Formula, Symmetry, Functional, Result
monoclinic Li₃BN₂, -, HSE06, computed VBM–CBM gap 4.70 eV
Li₄FeAlO₆, "C2, #5", r²SCAN+U, electron mass parallel to the b-axis 7.1 m_0; electron effective mass at 2° from the a axis 9.4 m_0; electron mass 2° off the ab-plane normal 22 m_0
YFe2B6, Immm, r²SCAN, elastic constant C11 435 GPa; elastic constant C12 124 GPa; elastic constant C13 78.5 GPa; elastic constant C22 321 GPa; elastic constant C23 132 GPa; elastic constant C33 513 GPa
Sc3TiC2Se2, P3m1, r²SCAN, modulus of rigidity 96.8 GPa; Young's modulus 234 GPa; Poisson's ratio 0.21; crystallographic density Dx 4.87 g/cc; bulk modulus 134 GPa; A^U 0.01
C₃H₈Cl₄N₂O₂W, "P2₁/c, #14", r²SCAN+rVV10, average Bader charge of N -1.28 e; average Bader charge of H 0.16 e; average Bader charge of W 2.73 e; average Bader charge of C 0.90 e; average Bader charge of O -1.04 e; average Bader charge of Cl -0.52 e
Ti8CO3, C2/m, r²SCAN, absorptive part of the interband relative permittivity at 0.5 eV 37; absorptive part of the interband relative permittivity at 0.75 eV 29; absorptive part of the interband relative permittivity at 1 eV 29; absorptive part of the interband relative permittivity at 1.25 eV 26; absorptive part of the interband relative permittivity at 1.5 eV 24; absorptive part of the interband relative permittivity at 2 eV 18
Ba₂PdAg₃, "Fmmm, #69", r²SCAN, Vzz(Pd) 6.44 ×10²¹ V/m²; asymmetry parameter η of the Pd EFG tensor 0.12; Pd quadrupolar coupling constant CQ (absolute value) 103 MHz; highest Pd NQR frequency 30.7 MHz
La4Ga3, R-3m, r²SCAN, optical reflectivity R at 450 nm 60 %; optical reflectivity R at 550 nm 56 %; optical reflectivity R at 633 nm 57 %; optical reflectivity R at 650 nm 58 %